DFT results

a-(Hf0.67Si0.27Ti0.06)O2; r²SCAN+rVV10 (remark: a learned potential made the glass); electronic contribution to the dielectric constant 3.72; ε(0) 13.9
a-Si27.9Mg6.8B3O53N9.4; r²SCAN+rVV10 (remark: a learned potential made the glass; the cells have voids); electronic contribution to the dielectric constant 2.56; ε(0) 5.82
a-In-Mg-Zn-O (cation ratio In:Mg:Zn = 61:20:19); r²SCAN+rVV10 (remark: a learned potential made the glass); electronic contribution to the dielectric constant 4.19; ε(0) 14.6
amorphous Zn35In26Si26Hf13 oxide; r²SCAN+rVV10 (remark: a learned potential made the glass); electronic contribution to the dielectric constant 3.62; ε(0) 12.6